Relaxed structures from a DFT study of these cases:
- a 2-atom Sn cluster on Rh(111)
- a single Sn adatom on Rh(111)
- a 3-atom Sn cluster on Rh(111)
- a 4-atom Sn cluster on Rh(111)
- a 5-atom Sn cluster on Rh(111)
- a 6-atom Sn cluster on Rh(111)

They can include metastable forms and reference structures, such as a clean host or a free molecule. Learned potentials proposed many of the starting structures, and made any amorphous part.

A slab (Rh64Sn3, net moment 1.8 μB), relaxed in r2SCAN+rVV10 with the first 32 atoms held:
67
Lattice="10.7147 0 0 5.3573 9.2792 0 0 0 25.1" pbc="T T F"
Rh 1.339 0.774 2
Rh 4.019 0.774 2
Rh 6.696 0.774 2
Rh 9.376 0.774 2
Rh 2.679 3.093 2
Rh 5.357 3.093 2
Rh 8.036 3.093 2
Rh 10.715 3.093 2
Rh 4.019 5.412 2
Rh 6.696 5.412 2
Rh 9.376 5.412 2
Rh 12.054 5.412 2
Rh 5.357 7.732 2
Rh 8.036 7.732 2
Rh 10.715 7.732 2
Rh 13.393 7.732 2
Rh 2.679 1.546 4.187
Rh 5.357 1.546 4.187
Rh 8.036 1.546 4.187
Rh 10.715 1.546 4.187
Rh 4.019 3.866 4.187
Rh 6.696 3.866 4.187
Rh 9.376 3.866 4.187
Rh 12.054 3.866 4.187
Rh 5.357 6.186 4.187
Rh 8.036 6.186 4.187
Rh 10.715 6.186 4.187
Rh 13.393 6.186 4.187
Rh 6.696 8.506 4.187
Rh 9.376 8.506 4.187
Rh 12.054 8.506 4.187
Rh 14.733 8.506 4.187
Rh 0.003 0.002 6.31
Rh 4.029 2.326 6.344
Rh 8.044 4.644 6.334
Rh 10.711 4.63 6.341
Rh 13.383 4.636 6.324
Rh 9.366 6.96 6.341
Rh 12.062 6.964 6.349
Rh 10.707 9.272 6.324
Rh 8.039 0.004 6.353
Rh 6.702 2.323 6.355
Rh 9.366 2.319 6.36
Rh 12.047 2.321 6.35
Rh 5.363 4.643 6.355
Rh 4.023 6.96 6.353
Rh 6.692 6.952 6.36
Rh 8.033 9.272 6.35
Rh 1.338 0.772 8.496
Rh 4.019 0.773 8.494
Rh 6.667 0.765 8.532
Rh 9.406 0.767 8.532
Rh 2.679 3.094 8.494
Rh 5.333 3.079 8.522
Rh 10.741 3.095 8.518
Rh 3.996 5.391 8.532
Rh 9.413 5.434 8.52
Rh 12.06 5.416 8.495
Rh 10.72 7.736 8.495
Rh 13.385 7.727 8.525
Rh 5.367 7.762 8.532
Rh 8.051 7.754 8.518
Rh 8.035 3.083 8.569
Rh 6.687 5.417 8.569
Sn 8.031 1.405 10.676
Sn 8.178 4.721 10.699
Sn 5.232 6.253 10.676

A slab (Rh64Sn3), relaxed in RPBE with the first 32 atoms held:
67
Lattice="10.9002 0 0 5.4501 9.4399 0 0 0 25.5347" pbc="T T F"
Rh 1.362 0.787 2.035
Rh 4.088 0.787 2.035
Rh 6.812 0.787 2.035
Rh 9.538 0.787 2.035
Rh 2.725 3.147 2.035
Rh 5.45 3.147 2.035
Rh 8.175 3.147 2.035
Rh 10.9 3.147 2.035
Rh 4.088 5.506 2.035
Rh 6.812 5.506 2.035
Rh 9.538 5.506 2.035
Rh 12.262 5.506 2.035
Rh 5.45 7.866 2.035
Rh 8.175 7.866 2.035
Rh 10.9 7.866 2.035
Rh 13.625 7.866 2.035
Rh 2.725 1.573 4.259
Rh 5.45 1.573 4.259
Rh 8.175 1.573 4.259
Rh 10.9 1.573 4.259
Rh 4.088 3.933 4.259
Rh 6.812 3.933 4.259
Rh 9.538 3.933 4.259
Rh 12.262 3.933 4.259
Rh 5.45 6.293 4.259
Rh 8.175 6.293 4.259
Rh 10.9 6.293 4.259
Rh 13.625 6.293 4.259
Rh 6.812 8.653 4.259
Rh 9.538 8.653 4.259
Rh 12.262 8.653 4.259
Rh 14.988 8.653 4.259
Rh 0.003 0.002 6.416
Rh 4.099 2.367 6.444
Rh 12.254 2.361 6.447
Rh 8.183 4.724 6.443
Rh 10.895 4.712 6.443
Rh 13.617 4.718 6.426
Rh 9.528 7.079 6.443
Rh 12.271 7.084 6.447
Rh 8.172 9.431 6.447
Rh 10.895 9.433 6.427
Rh 8.179 0.004 6.456
Rh 6.82 2.363 6.46
Rh 9.527 2.359 6.465
Rh 5.457 4.725 6.46
Rh 4.093 7.081 6.456
Rh 6.807 7.071 6.465
Rh 1.363 0.787 8.628
Rh 4.088 0.786 8.625
Rh 2.725 3.147 8.625
Rh 10.93 3.149 8.649
Rh 12.268 5.51 8.628
Rh 8.192 7.89 8.649
Rh 10.906 7.869 8.628
Rh 6.783 0.779 8.675
Rh 9.567 0.781 8.674
Rh 5.421 3.13 8.655
Rh 8.174 3.133 8.717
Rh 4.066 5.484 8.674
Rh 6.8 5.512 8.717
Rh 9.574 5.528 8.668
Rh 5.46 7.895 8.674
Rh 13.613 7.859 8.659
Sn 8.171 1.42 10.863
Sn 8.315 4.801 10.888
Sn 5.315 6.366 10.863

A slab (Rh64Sn3, net moment 0.9 μB), relaxed in r2SCAN+rVV10 with the first 32 atoms held:
67
Lattice="10.7147 0 0 5.3573 9.2792 0 0 0 25.1" pbc="T T F"
Rh 1.339 0.774 2
Rh 4.019 0.774 2
Rh 6.696 0.774 2
Rh 9.376 0.774 2
Rh 2.679 3.093 2
Rh 5.357 3.093 2
Rh 8.036 3.093 2
Rh 10.715 3.093 2
Rh 4.019 5.412 2
Rh 6.696 5.412 2
Rh 9.376 5.412 2
Rh 12.054 5.412 2
Rh 5.357 7.732 2
Rh 8.036 7.732 2
Rh 10.715 7.732 2
Rh 13.393 7.732 2
Rh 2.679 1.546 4.187
Rh 5.357 1.546 4.187
Rh 8.036 1.546 4.187
Rh 10.715 1.546 4.187
Rh 4.019 3.866 4.187
Rh 6.696 3.866 4.187
Rh 9.376 3.866 4.187
Rh 12.054 3.866 4.187
Rh 5.357 6.186 4.187
Rh 8.036 6.186 4.187
Rh 10.715 6.186 4.187
Rh 13.393 6.186 4.187
Rh 6.696 8.506 4.187
Rh 9.376 8.506 4.187
Rh 12.054 8.506 4.187
Rh 14.733 8.506 4.187
Rh 8.04 0 6.345
Rh 4.018 2.31 6.345
Rh 6.698 2.319 6.343
Rh 9.377 2.316 6.345
Rh 12.052 2.323 6.334
Rh 5.365 4.644 6.344
Rh 10.717 4.642 6.341
Rh 8.036 4.651 6.348
Rh 6.696 6.966 6.35
Rh 9.382 6.955 6.342
Rh 12.053 6.956 6.341
Rh 14.729 6.959 6.334
Rh 10.704 9.273 6.349
Rh 13.387 4.643 6.352
Rh 5.364 9.275 6.35
Rh 8.03 9.277 6.35
Rh 1.345 0.815 8.544
Rh 4.03 0.793 8.516
Rh 6.702 0.778 8.499
Rh 9.365 0.779 8.512
Rh 2.682 3.095 8.497
Rh 5.358 3.092 8.497
Rh 8.035 3.085 8.499
Rh 10.715 3.091 8.496
Rh 4.017 5.409 8.497
Rh 6.685 5.391 8.513
Rh 9.372 5.361 8.543
Rh 12.066 5.405 8.506
Rh 5.324 7.707 8.545
Rh 8.034 7.733 8.52
Rh 13.395 7.733 8.496
Rh 10.758 7.761 8.542
Sn 9.478 6.901 10.629
Sn 6.621 8.551 10.637
Sn 8.059 7.733 12.976

A slab (Rh64Sn3, net moment 0.3 μB), relaxed in RPBE with the first 32 atoms held:
67
Lattice="10.9002 0 0 5.4501 9.4399 0 0 0 25.5347" pbc="T T F"
Rh 1.362 0.787 2.035
Rh 4.088 0.787 2.035
Rh 6.812 0.787 2.035
Rh 9.538 0.787 2.035
Rh 2.725 3.147 2.035
Rh 5.45 3.147 2.035
Rh 8.175 3.147 2.035
Rh 10.9 3.147 2.035
Rh 4.088 5.506 2.035
Rh 6.812 5.506 2.035
Rh 9.538 5.506 2.035
Rh 12.262 5.506 2.035
Rh 5.45 7.866 2.035
Rh 8.175 7.866 2.035
Rh 10.9 7.866 2.035
Rh 13.625 7.866 2.035
Rh 2.725 1.573 4.259
Rh 5.45 1.573 4.259
Rh 8.175 1.573 4.259
Rh 10.9 1.573 4.259
Rh 4.088 3.933 4.259
Rh 6.812 3.933 4.259
Rh 9.538 3.933 4.259
Rh 12.262 3.933 4.259
Rh 5.45 6.293 4.259
Rh 8.175 6.293 4.259
Rh 10.9 6.293 4.259
Rh 13.625 6.293 4.259
Rh 6.812 8.653 4.259
Rh 9.538 8.653 4.259
Rh 12.262 8.653 4.259
Rh 14.988 8.653 4.259
Rh 4.086 2.35 6.443
Rh 6.813 2.359 6.44
Rh 9.54 2.356 6.442
Rh 12.261 2.359 6.439
Rh 5.458 4.725 6.443
Rh 10.9 4.723 6.444
Rh 13.618 4.723 6.447
Rh 9.543 7.076 6.449
Rh 12.26 7.078 6.443
Rh 14.987 7.082 6.439
Rh 13.63 9.439 6.442
Rh 8.178 4.732 6.451
Rh 6.813 7.087 6.455
Rh 5.458 9.435 6.455
Rh 8.169 9.435 6.454
Rh 10.89 9.431 6.451
Rh 4.103 0.81 8.647
Rh 6.818 0.792 8.629
Rh 9.522 0.795 8.642
Rh 5.45 3.146 8.627
Rh 8.172 3.138 8.629
Rh 10.9 3.144 8.628
Rh 2.729 3.15 8.627
Rh 4.086 5.501 8.627
Rh 6.799 5.481 8.647
Rh 12.278 5.497 8.637
Rh 13.627 7.867 8.628
Rh 1.367 0.83 8.689
Rh 9.535 5.455 8.69
Rh 5.415 7.84 8.689
Rh 8.171 7.868 8.666
Rh 10.944 7.894 8.69
Sn 9.636 7.022 10.818
Sn 6.738 8.695 10.825
Sn 8.193 7.865 13.206

A slab (Rh64Sn4), relaxed in PBEsol with the first 32 atoms held:
68
Lattice="10.692 0 0 5.346 9.2596 0 0 0 25.047" pbc="T T F"
Rh 1.336 0.772 1.996
Rh 4.01 0.772 1.996
Rh 6.682 0.772 1.996
Rh 9.356 0.772 1.996
Rh 2.673 3.087 1.996
Rh 5.346 3.087 1.996
Rh 8.019 3.087 1.996
Rh 10.692 3.087 1.996
Rh 4.01 5.401 1.996
Rh 6.682 5.401 1.996
Rh 9.356 5.401 1.996
Rh 12.028 5.401 1.996
Rh 5.346 7.716 1.996
Rh 8.019 7.716 1.996
Rh 10.692 7.716 1.996
Rh 13.365 7.716 1.996
Rh 2.673 1.543 4.178
Rh 5.346 1.543 4.178
Rh 8.019 1.543 4.178
Rh 10.692 1.543 4.178
Rh 4.01 3.858 4.178
Rh 6.682 3.858 4.178
Rh 9.356 3.858 4.178
Rh 12.028 3.858 4.178
Rh 5.346 6.173 4.178
Rh 8.019 6.173 4.178
Rh 10.692 6.173 4.178
Rh 13.365 6.173 4.178
Rh 6.682 8.488 4.178
Rh 9.356 8.488 4.178
Rh 12.028 8.488 4.178
Rh 14.702 8.488 4.178
Rh 5.348 0.001 6.349
Rh 1.347 2.316 6.323
Rh 4.015 2.304 6.338
Rh 6.677 2.315 6.33
Rh 9.352 2.313 6.326
Rh 5.351 4.643 6.314
Rh 8.014 4.629 6.321
Rh 10.698 4.638 6.323
Rh 13.361 4.627 6.331
Rh 4.023 6.942 6.314
Rh 9.352 6.947 6.331
Rh 6.692 6.95 6.336
Rh 12.022 6.954 6.338
Rh 5.344 9.256 6.321
Rh 8.019 9.255 6.331
Rh 13.362 9.255 6.33
Rh 1.293 0.794 8.494
Rh 4.008 0.79 8.531
Rh 9.359 0.783 8.478
Rh 2.662 3.108 8.488
Rh 5.354 3.13 8.496
Rh 8.031 3.084 8.478
Rh 10.689 3.085 8.468
Rh 4.014 5.404 8.465
Rh 6.676 5.4 8.475
Rh 9.353 5.352 8.493
Rh 12.042 5.38 8.488
Rh 5.342 7.711 8.474
Rh 10.707 7.705 8.531
Rh 13.407 7.701 8.496
Rh 6.692 0.777 8.559
Rh 8.003 7.707 8.569
Sn 2.49 0.155 10.697
Sn 5.293 1.773 10.701
Sn 9.397 6.707 10.697
Sn 12.2 8.326 10.701

A slab (Rh64Sn4), relaxed in PBEsol with the first 32 atoms held:
68
Lattice="10.692 0 0 5.346 9.2596 0 0 0 25.047" pbc="T T F"
Rh 1.336 0.772 1.996
Rh 4.01 0.772 1.996
Rh 6.682 0.772 1.996
Rh 9.356 0.772 1.996
Rh 2.673 3.087 1.996
Rh 5.346 3.087 1.996
Rh 8.019 3.087 1.996
Rh 10.692 3.087 1.996
Rh 4.01 5.401 1.996
Rh 6.682 5.401 1.996
Rh 9.356 5.401 1.996
Rh 12.028 5.401 1.996
Rh 5.346 7.716 1.996
Rh 8.019 7.716 1.996
Rh 10.692 7.716 1.996
Rh 13.365 7.716 1.996
Rh 2.673 1.543 4.178
Rh 5.346 1.543 4.178
Rh 8.019 1.543 4.178
Rh 10.692 1.543 4.178
Rh 4.01 3.858 4.178
Rh 6.682 3.858 4.178
Rh 9.356 3.858 4.178
Rh 12.028 3.858 4.178
Rh 5.346 6.173 4.178
Rh 8.019 6.173 4.178
Rh 10.692 6.173 4.178
Rh 13.365 6.173 4.178
Rh 6.682 8.488 4.178
Rh 9.356 8.488 4.178
Rh 12.028 8.488 4.178
Rh 14.702 8.488 4.178
Rh 2.673 0.005 6.321
Rh 5.344 0.009 6.322
Rh 8.025 0.006 6.327
Rh 4.014 2.322 6.338
Rh 6.691 2.311 6.327
Rh 9.353 2.306 6.33
Rh 12.023 2.307 6.318
Rh 2.686 4.632 6.34
Rh 5.345 4.633 6.335
Rh 8.008 4.634 6.327
Rh 10.695 4.635 6.329
Rh 6.679 6.935 6.341
Rh 9.353 6.941 6.328
Rh 12.033 6.941 6.324
Rh 4.014 6.953 6.333
Rh 5.344 9.251 6.34
Rh 6.679 0.739 8.507
Rh 1.34 0.786 8.473
Rh 4.006 0.761 8.481
Rh 9.369 0.781 8.488
Rh 2.646 3.072 8.515
Rh 5.342 3.092 8.525
Rh 8.07 3.109 8.506
Rh 10.699 3.09 8.471
Rh 4.003 5.398 8.53
Rh 6.705 5.373 8.517
Rh 9.371 5.402 8.48
Rh 12.007 5.404 8.483
Rh 10.695 7.72 8.471
Rh 13.33 7.737 8.497
Rh 8.065 7.75 8.498
Rh 5.359 7.741 8.569
Sn 6.814 2.271 10.643
Sn 3.929 3.804 10.692
Sn 6.948 6.875 10.665
Sn 14.515 7.06 10.697

A slab (Rh64Sn4), relaxed in PBEsol with the first 32 atoms held:
68
Lattice="10.692 0 0 5.346 9.2596 0 0 0 25.047" pbc="T T F"
Rh 1.336 0.772 1.996
Rh 4.01 0.772 1.996
Rh 6.682 0.772 1.996
Rh 9.356 0.772 1.996
Rh 2.673 3.087 1.996
Rh 5.346 3.087 1.996
Rh 8.019 3.087 1.996
Rh 10.692 3.087 1.996
Rh 4.01 5.401 1.996
Rh 6.682 5.401 1.996
Rh 9.356 5.401 1.996
Rh 12.028 5.401 1.996
Rh 5.346 7.716 1.996
Rh 8.019 7.716 1.996
Rh 10.692 7.716 1.996
Rh 13.365 7.716 1.996
Rh 2.673 1.543 4.178
Rh 5.346 1.543 4.178
Rh 8.019 1.543 4.178
Rh 10.692 1.543 4.178
Rh 4.01 3.858 4.178
Rh 6.682 3.858 4.178
Rh 9.356 3.858 4.178
Rh 12.028 3.858 4.178
Rh 5.346 6.173 4.178
Rh 8.019 6.173 4.178
Rh 10.692 6.173 4.178
Rh 13.365 6.173 4.178
Rh 6.682 8.488 4.178
Rh 9.356 8.488 4.178
Rh 12.028 8.488 4.178
Rh 14.702 8.488 4.178
Rh 4.011 2.316 6.318
Rh 6.689 2.312 6.323
Rh 9.357 2.303 6.331
Rh 12.025 2.313 6.322
Rh 5.347 4.637 6.323
Rh 8.014 4.627 6.33
Rh 10.7 4.627 6.33
Rh 13.366 4.636 6.323
Rh 6.673 6.952 6.331
Rh 9.357 6.952 6.33
Rh 12.041 6.952 6.331
Rh 14.703 6.958 6.347
Rh 8.015 9.257 6.322
Rh 10.698 9.257 6.323
Rh 13.377 9.254 6.347
Rh 16.028 9.254 6.348
Rh 1.397 0.806 8.486
Rh 4.011 0.775 8.462
Rh 6.626 0.806 8.487
Rh 2.677 3.086 8.462
Rh 5.346 3.086 8.461
Rh 8.02 3.107 8.476
Rh 10.694 3.107 8.476
Rh 4.011 5.335 8.487
Rh 6.701 5.392 8.476
Rh 9.358 5.402 8.467
Rh 12.013 5.392 8.476
Rh 8.039 7.707 8.476
Rh 10.677 7.707 8.476
Rh 9.357 0.808 8.571
Rh 5.378 7.7 8.571
Rh 13.337 7.7 8.571
Sn 0.285 0.164 10.654
Sn 7.74 0.165 10.654
Sn 4.013 6.62 10.654
Sn 14.704 8.489 12.914

A slab (Rh64Sn4), relaxed in PBEsol with the first 32 atoms held:
68
Lattice="10.692 0 0 5.346 9.2596 0 0 0 25.047" pbc="T T F"
Rh 1.336 0.772 1.996
Rh 4.01 0.772 1.996
Rh 6.682 0.772 1.996
Rh 9.356 0.772 1.996
Rh 2.673 3.087 1.996
Rh 5.346 3.087 1.996
Rh 8.019 3.087 1.996
Rh 10.692 3.087 1.996
Rh 4.01 5.401 1.996
Rh 6.682 5.401 1.996
Rh 9.356 5.401 1.996
Rh 12.028 5.401 1.996
Rh 5.346 7.716 1.996
Rh 8.019 7.716 1.996
Rh 10.692 7.716 1.996
Rh 13.365 7.716 1.996
Rh 2.673 1.543 4.178
Rh 5.346 1.543 4.178
Rh 8.019 1.543 4.178
Rh 10.692 1.543 4.178
Rh 4.01 3.858 4.178
Rh 6.682 3.858 4.178
Rh 9.356 3.858 4.178
Rh 12.028 3.858 4.178
Rh 5.346 6.173 4.178
Rh 8.019 6.173 4.178
Rh 10.692 6.173 4.178
Rh 13.365 6.173 4.178
Rh 6.682 8.488 4.178
Rh 9.356 8.488 4.178
Rh 12.028 8.488 4.178
Rh 14.702 8.488 4.178
Rh 2.665 0 6.33
Rh 5.353 0 6.321
Rh 8.018 0.011 6.346
Rh 10.684 0.001 6.331
Rh 1.334 2.31 6.323
Rh 4.004 2.309 6.308
Rh 6.691 2.322 6.325
Rh 9.358 2.301 6.337
Rh 2.678 4.632 6.324
Rh 5.354 4.631 6.335
Rh 8.013 4.622 6.343
Rh 10.686 4.63 6.328
Rh 6.674 6.941 6.335
Rh 9.361 6.938 6.332
Rh 14.701 6.949 6.333
Rh 12.033 6.953 6.334
Rh 1.35 0.762 8.478
Rh 3.994 0.77 8.468
Rh 6.629 0.795 8.496
Rh 2.685 3.087 8.463
Rh 5.303 3.069 8.482
Rh 8.031 3.099 8.51
Rh 10.756 3.122 8.484
Rh 4.001 5.403 8.48
Rh 9.371 5.433 8.487
Rh 12.038 5.407 8.469
Rh 5.358 7.71 8.476
Rh 8.02 7.72 8.47
Rh 10.68 7.719 8.482
Rh 13.371 7.672 8.525
Rh 9.37 0.75 8.585
Rh 6.689 5.429 8.56
Sn 9.628 2.458 10.639
Sn 6.561 3.76 10.626
Sn 13.094 9.111 10.639
Sn 7.67 1.971 12.73

A slab (Rh64Sn4, net moment 2 μB), relaxed in r2SCAN+rVV10 with the first 32 atoms held:
68
Lattice="10.7147 0 0 5.3573 9.2792 0 0 0 25.1" pbc="T T F"
Rh 1.339 0.774 2
Rh 4.019 0.774 2
Rh 6.696 0.774 2
Rh 9.376 0.774 2
Rh 2.679 3.093 2
Rh 5.357 3.093 2
Rh 8.036 3.093 2
Rh 10.715 3.093 2
Rh 4.019 5.412 2
Rh 6.696 5.412 2
Rh 9.376 5.412 2
Rh 12.054 5.412 2
Rh 5.357 7.732 2
Rh 8.036 7.732 2
Rh 10.715 7.732 2
Rh 13.393 7.732 2
Rh 2.679 1.546 4.187
Rh 5.357 1.546 4.187
Rh 8.036 1.546 4.187
Rh 10.715 1.546 4.187
Rh 4.019 3.866 4.187
Rh 6.696 3.866 4.187
Rh 9.376 3.866 4.187
Rh 12.054 3.866 4.187
Rh 5.357 6.186 4.187
Rh 8.036 6.186 4.187
Rh 10.715 6.186 4.187
Rh 13.393 6.186 4.187
Rh 6.696 8.506 4.187
Rh 9.376 8.506 4.187
Rh 12.054 8.506 4.187
Rh 14.733 8.506 4.187
Rh 1.348 2.32 6.338
Rh 6.689 2.318 6.343
Rh 9.369 2.316 6.344
Rh 8.029 4.638 6.333
Rh 10.72 4.647 6.338
Rh 13.387 4.636 6.347
Rh 5.361 4.654 6.329
Rh 4.032 6.955 6.329
Rh 9.37 6.96 6.345
Rh 8.035 9.274 6.345
Rh 13.388 9.273 6.343
Rh 16.067 9.274 6.333
Rh 4.023 2.308 6.351
Rh 6.706 6.965 6.354
Rh 12.046 6.969 6.351
Rh 10.713 9.278 6.365
Rh 1.292 0.792 8.516
Rh 9.375 0.782 8.501
Rh 2.665 3.113 8.509
Rh 5.362 3.133 8.52
Rh 8.043 3.088 8.501
Rh 10.709 3.09 8.496
Rh 4.02 5.414 8.491
Rh 6.687 5.41 8.497
Rh 9.368 5.362 8.516
Rh 12.065 5.391 8.509
Rh 5.35 7.725 8.497
Rh 13.431 7.717 8.52
Rh 4.011 0.79 8.562
Rh 6.698 0.774 8.589
Rh 8.021 7.724 8.6
Rh 10.726 7.718 8.562
Sn 2.482 0.154 10.717
Sn 5.305 1.781 10.722
Sn 9.41 6.712 10.717
Sn 12.231 8.342 10.722

A slab (Rh64Sn4), relaxed in RPBE with the first 32 atoms held:
68
Lattice="10.9002 0 0 5.4501 9.4399 0 0 0 25.5347" pbc="T T F"
Rh 1.362 0.787 2.035
Rh 4.088 0.787 2.035
Rh 6.812 0.787 2.035
Rh 9.538 0.787 2.035
Rh 2.725 3.147 2.035
Rh 5.45 3.147 2.035
Rh 8.175 3.147 2.035
Rh 10.9 3.147 2.035
Rh 4.088 5.506 2.035
Rh 6.812 5.506 2.035
Rh 9.538 5.506 2.035
Rh 12.262 5.506 2.035
Rh 5.45 7.866 2.035
Rh 8.175 7.866 2.035
Rh 10.9 7.866 2.035
Rh 13.625 7.866 2.035
Rh 2.725 1.573 4.259
Rh 5.45 1.573 4.259
Rh 8.175 1.573 4.259
Rh 10.9 1.573 4.259
Rh 4.088 3.933 4.259
Rh 6.812 3.933 4.259
Rh 9.538 3.933 4.259
Rh 12.262 3.933 4.259
Rh 5.45 6.293 4.259
Rh 8.175 6.293 4.259
Rh 10.9 6.293 4.259
Rh 13.625 6.293 4.259
Rh 6.812 8.653 4.259
Rh 9.538 8.653 4.259
Rh 12.262 8.653 4.259
Rh 14.988 8.653 4.259
Rh 1.372 2.359 6.44
Rh 6.803 2.356 6.448
Rh 9.531 2.356 6.442
Rh 5.455 4.733 6.43
Rh 8.169 4.72 6.436
Rh 10.904 4.729 6.44
Rh 13.621 4.717 6.446
Rh 4.102 7.077 6.43
Rh 5.447 9.434 6.437
Rh 13.618 9.433 6.448
Rh 4.093 2.345 6.459
Rh 6.826 7.087 6.457
Rh 9.534 7.084 6.453
Rh 12.252 7.092 6.459
Rh 8.177 9.434 6.453
Rh 10.897 9.438 6.478
Rh 9.54 0.798 8.633
Rh 8.186 3.143 8.633
Rh 10.894 3.143 8.626
Rh 2.709 3.168 8.642
Rh 4.089 5.508 8.623
Rh 6.802 5.503 8.63
Rh 12.274 5.482 8.642
Rh 5.442 7.859 8.63
Rh 1.316 0.806 8.656
Rh 4.08 0.807 8.724
Rh 6.815 0.788 8.742
Rh 5.456 3.186 8.659
Rh 9.531 5.457 8.656
Rh 10.914 7.85 8.724
Rh 13.662 7.852 8.659
Rh 8.158 7.856 8.754
Sn 2.5 0.158 10.909
Sn 5.405 1.834 10.914
Sn 9.562 6.806 10.909
Sn 12.466 8.484 10.914

A slab (Rh64Sn4, net moment 1.3 μB), relaxed in r2SCAN+rVV10 with the first 32 atoms held:
68
Lattice="10.7147 0 0 5.3573 9.2792 0 0 0 25.1" pbc="T T F"
Rh 1.339 0.774 2
Rh 4.019 0.774 2
Rh 6.696 0.774 2
Rh 9.376 0.774 2
Rh 2.679 3.093 2
Rh 5.357 3.093 2
Rh 8.036 3.093 2
Rh 10.715 3.093 2
Rh 4.019 5.412 2
Rh 6.696 5.412 2
Rh 9.376 5.412 2
Rh 12.054 5.412 2
Rh 5.357 7.732 2
Rh 8.036 7.732 2
Rh 10.715 7.732 2
Rh 13.393 7.732 2
Rh 2.679 1.546 4.187
Rh 5.357 1.546 4.187
Rh 8.036 1.546 4.187
Rh 10.715 1.546 4.187
Rh 4.019 3.866 4.187
Rh 6.696 3.866 4.187
Rh 9.376 3.866 4.187
Rh 12.054 3.866 4.187
Rh 5.357 6.186 4.187
Rh 8.036 6.186 4.187
Rh 10.715 6.186 4.187
Rh 13.393 6.186 4.187
Rh 6.696 8.506 4.187
Rh 9.376 8.506 4.187
Rh 12.054 8.506 4.187
Rh 14.733 8.506 4.187
Rh 4.018 2.32 6.334
Rh 6.702 2.317 6.338
Rh 9.375 2.308 6.345
Rh 12.048 2.317 6.338
Rh 5.358 4.645 6.338
Rh 13.392 4.645 6.337
Rh 6.686 6.965 6.345
Rh 12.064 6.965 6.345
Rh 8.031 9.275 6.338
Rh 10.719 9.275 6.338
Rh 8.029 4.636 6.351
Rh 10.721 4.636 6.351
Rh 9.375 6.967 6.351
Rh 14.732 6.972 6.363
Rh 13.405 9.272 6.363
Rh 16.06 9.272 6.363
Rh 1.398 0.807 8.51
Rh 4.018 0.775 8.488
Rh 6.638 0.807 8.51
Rh 2.68 3.092 8.488
Rh 5.355 3.092 8.488
Rh 8.036 3.11 8.502
Rh 10.714 3.11 8.502
Rh 4.018 5.345 8.51
Rh 6.711 5.404 8.502
Rh 9.375 5.412 8.501
Rh 12.039 5.404 8.502
Rh 8.05 7.724 8.502
Rh 10.699 7.724 8.502
Rh 9.375 0.804 8.6
Rh 5.384 7.717 8.6
Rh 13.366 7.717 8.6
Sn 0.285 0.165 10.678
Sn 7.75 0.165 10.678
Sn 4.018 6.629 10.678
Sn 14.732 8.506 12.938

A slab (Rh64Sn4), relaxed in RPBE with the first 32 atoms held:
68
Lattice="10.9002 0 0 5.4501 9.4399 0 0 0 25.5347" pbc="T T F"
Rh 1.362 0.787 2.035
Rh 4.088 0.787 2.035
Rh 6.812 0.787 2.035
Rh 9.538 0.787 2.035
Rh 2.725 3.147 2.035
Rh 5.45 3.147 2.035
Rh 8.175 3.147 2.035
Rh 10.9 3.147 2.035
Rh 4.088 5.506 2.035
Rh 6.812 5.506 2.035
Rh 9.538 5.506 2.035
Rh 12.262 5.506 2.035
Rh 5.45 7.866 2.035
Rh 8.175 7.866 2.035
Rh 10.9 7.866 2.035
Rh 13.625 7.866 2.035
Rh 2.725 1.573 4.259
Rh 5.45 1.573 4.259
Rh 8.175 1.573 4.259
Rh 10.9 1.573 4.259
Rh 4.088 3.933 4.259
Rh 6.812 3.933 4.259
Rh 9.538 3.933 4.259
Rh 12.262 3.933 4.259
Rh 5.45 6.293 4.259
Rh 8.175 6.293 4.259
Rh 10.9 6.293 4.259
Rh 13.625 6.293 4.259
Rh 6.812 8.653 4.259
Rh 9.538 8.653 4.259
Rh 12.262 8.653 4.259
Rh 14.988 8.653 4.259
Rh 9.537 2.344 6.45
Rh 4.087 2.36 6.434
Rh 6.818 2.354 6.441
Rh 12.256 2.354 6.441
Rh 5.448 4.727 6.441
Rh 8.168 4.715 6.447
Rh 10.907 4.715 6.447
Rh 13.627 4.727 6.441
Rh 6.799 7.088 6.45
Rh 9.537 7.088 6.447
Rh 12.276 7.088 6.449
Rh 8.167 9.437 6.441
Rh 10.907 9.437 6.441
Rh 14.988 7.095 6.47
Rh 13.638 9.432 6.47
Rh 16.337 9.432 6.47
Rh 4.087 0.789 8.619
Rh 2.727 3.145 8.619
Rh 5.448 3.145 8.62
Rh 8.175 3.167 8.634
Rh 10.9 3.167 8.634
Rh 6.83 5.496 8.634
Rh 9.537 5.506 8.625
Rh 12.245 5.496 8.634
Rh 8.192 7.856 8.634
Rh 10.882 7.856 8.634
Rh 1.42 0.82 8.656
Rh 6.754 0.82 8.656
Rh 4.087 5.439 8.655
Rh 9.537 0.821 8.752
Rh 5.48 7.849 8.752
Rh 13.595 7.849 8.752
Sn 0.293 0.169 10.868
Sn 7.882 0.169 10.868
Sn 4.088 6.742 10.868
Sn 14.988 8.653 13.183
